Simulation summary

## Cs3 K4 S4 Tl1 (space group Pm)
DFT-PBEsol results
median energy of the optical transitions: 4.931 eV

## Ir3 P8 Rh1 (space group P1)
LC-ωPBE results
median energy of the optical transitions: 9.697 eV

## Na2 Nb1 O4 Tl1 (space group I-42m), Ne$_\text{i}^{×}$ center, 32 atoms/cell
DFT-r2SCAN results
median energy of the optical transitions: 7.484 eV

## Ga1 In1 S3 (space group Cc)
DFT-PBEsol results
median energy of the optical transitions: 5.453 eV

## Hf1 O8 Si1 Ti2 (space group Cmmm)
DFT-HSE06 results
median energy of the optical transitions: 8.574 eV

## Hf2TeS3Cl4 (space group Cm)
HSE06+D3(BJ) results
median energy of the optical transitions: 6.967 eV

## As1 La2 O8 V1 (space group I-4m2)
DFT-HSE06 results
median energy of the optical transitions: 10.36 eV

## O6 Pb1 Sr4 (space group R-3c)
DFT-HSE06 results
median energy of the optical transitions: 9.403 eV